Computed values

Within PBEsol, Ni2 Si2 V1 (I4/mmm) is found to have a density of states within about 0.2 eV of the Fermi level of 0.567 states/eV per atom, a spin polarisation near the Fermi level of -11.66 %, an elastic constant C11 of 198.3 GPa, an elastic constant C12 of 199.2 GPa, an elastic constant C13 of 152.3 GPa and an elastic constant C33 of 332.2 GPa.
Within LAK, Hf2RhZn (Fm-3m) is found to have a density of states within about 0.2 eV of the Fermi level of 0.776 states/eV per atom and a mean Fermi velocity of 4.156 10⁵ m/s.
Within HSE06, Co7 In1 (Fm-3m) (using the Rh7In cell parameters) is found to have a density of states within about 0.2 eV of the Fermi level of 0.393 states/eV per atom, a spin polarisation near the Fermi level of -58.53 % and a largest spin moment on one atom of 2.076 μB.
Cr1 Ir3 Mn3 V1 (P-6m2) (uniaxial strain ∥ [11-20]: +2%) was studied in HISS (remark: doubtful: the cells may differ in a second way, such as a distortion that only some of them made, so their differences needn't come from the stated change), where its density of states within about 0.2 eV of the Fermi level equals 0.383 states/eV per atom, its energy relative to the unstrained cell equals -42.78 meV/atom and its uniaxial stress, positive in tension equals -1.988 GPa.